Calculated properties

- Sr2TiMnO6 (P4/mmm), (001) biaxial strain, ε = +1.6%: SCAN (remark: not the ground state) largest spin moment on one atom 2.634 μB
- NiCrAlO4 (Imma): PBE+U formation energy -2.4 eV/atom
- Ni5AuZn6 (Pmmm), +3% biaxial strain in the (100) plane, other dimensions held: PBEsol density of states within about 0.4 eV of the Fermi level 0.389 states/eV per atom, energy relative to the unstrained cell 21.13 meV/atom, mean in-plane stress, positive in tension 8.954 GPa
- CdPbSeTe (R3m): PET-OMAD-S (machine-learned potential) (remark: without LO-TO splitting) highest zone-center phonon frequency 169 cm-1